Simulation summary

PtSnTe (P213)
functional: r²SCAN
elastic constant (C11): 206 GPa
elastic constant (C12): 57.4 GPa
elastic constant (C44): 53.2 GPa

Se2O2F2 (C2)
functional: r2SCAN+rVV10 and r2SCAN
elastic constant (C44): 16.0 GPa
elastic constant (C55): 9.8 GPa
elastic constant (C66): 14.7 GPa
elastic constant (C15): -2.7 GPa
elastic constant (C25): 4.4 GPa
elastic constant (C35): -4.7 GPa